[GFN1-xTB (tight binding)] SSe3Zr2 [P-3m1, #164] (remark: doubtful: it relaxed to a cell whose proportions differ from the given one's by over 8%): elastic stiffness c33 = 53.53 GPa, elastic stiffness c44 = 6.74 GPa, Poisson's ratio νH in the Hill approximation = 0.331
[GGA-PBEsol] Al2CNOSc [R-3m, #166]: elastic stiffness c33 = 294.0 GPa, elastic stiffness c44 = 127.4 GPa, Poisson's ratio νH in the Hill approximation = 0.225, vL (polycrystal) = 10.02 km s⁻¹, polycrystalline transverse sound velocity = 5.970 km s⁻¹, θD from the mean sound velocity = 882.9 K
[GGA-PBEsol] AlLaZn3 [I4mm, #107]: elastic stiffness c33 = 112.1 GPa, elastic stiffness c44 = 51.14 GPa, Poisson's ratio νH in the Hill approximation = 0.264, vL (polycrystal) = 4.680 km s⁻¹, polycrystalline transverse sound velocity = 2.650 km s⁻¹, θD from the mean sound velocity = 327.6 K
[HSE] Mo5TaW2 [I4/mmm, #139]: elastic stiffness c33 = 518.9 GPa, elastic stiffness c44 = 109.3 GPa, Poisson's ratio νH in the Hill approximation = 0.300, vL (polycrystal) = 5.848 km s⁻¹, polycrystalline transverse sound velocity = 3.124 km s⁻¹, θD from the mean sound velocity = 414.1 K
[GGA-PBEsol] GeLuTe [P4/nmm, #129]: elastic stiffness c33 = 104.1 GPa, elastic stiffness c44 = 36.96 GPa, intraband plasma frequency ωp (isotropic average) = 5.445 eV, unscreened plasma energy in the basal plane = 6.163 eV, c-axis Drude plasma frequency = 3.603 eV, (ρλ)_avg over directions = 13.11 10⁻¹⁶ Ω m²
[GGA-PBEsol] Br2F4Rb2Se [I4/mmm, #139]: elastic stiffness c33 = 22.52 GPa, elastic stiffness c44 = 3.03 GPa, Poisson's ratio νH in the Hill approximation = 0.366, vL (polycrystal) = 2.450 km s⁻¹, polycrystalline transverse sound velocity = 1.125 km s⁻¹, θD from the mean sound velocity = 127.9 K
[HSE] MoPt6Zn [P4/mmm, #123]: elastic stiffness c33 = 340.8 GPa, elastic stiffness c44 = 121.7 GPa, Poisson's ratio νH in the Hill approximation = 0.330, vL (polycrystal) = 4.568 km s⁻¹, polycrystalline transverse sound velocity = 2.299 km s⁻¹, θD from the mean sound velocity = 312.0 K
[r²SCAN] PbSi7 [R3]: elastic stiffness c33 = 142.7 GPa, elastic stiffness c44 = 62.70 GPa, Poisson's ratio νH in the Hill approximation = 0.196, vL (polycrystal) = 6.072 km s⁻¹, polycrystalline transverse sound velocity = 3.733 km s⁻¹, θD from the mean sound velocity = 451.0 K
[GGA-PBEsol] B4TiY [P6/mmm, #191]: elastic stiffness c33 = 405.8 GPa, elastic stiffness c44 = 214.5 GPa, intraband plasma frequency ωp (isotropic average) = 5.367 eV, unscreened plasma energy in the basal plane = 5.706 eV, c-axis Drude plasma frequency = 4.617 eV, (ρλ)_avg over directions = 11.31 10⁻¹⁶ Ω m²
[r2SCAN+D3(BJ)] Lu2N [R-3m]: elastic stiffness c33 = 202.4 GPa, elastic stiffness c44 = 24.17 GPa, Poisson's ratio νH in the Hill approximation = 0.302, vL (polycrystal) = 3.841 km s⁻¹, polycrystalline transverse sound velocity = 2.045 km s⁻¹, θD from the mean sound velocity = 257.8 K
[GGA-PBEsol] Ba3O9PbZr2 [P-3m1, #164]: elastic stiffness c33 = 249.6 GPa, elastic stiffness c44 = 90.73 GPa, Poisson's ratio νH in the Hill approximation = 0.262, vL (polycrystal) = 6.099 km s⁻¹, polycrystalline transverse sound velocity = 3.464 km s⁻¹, θD from the mean sound velocity = 465.9 K
[GGA-PBEsol] GeSi3Sn [R3m, #160]: elastic stiffness c33 = 153.2 GPa, elastic stiffness c44 = 41.23 GPa, Poisson's ratio νH in the Hill approximation = 0.255, empirical Vickers hardness estimate = 6.296 GPa, vL (polycrystal) = 5.670 km s⁻¹, polycrystalline transverse sound velocity = 3.250 km s⁻¹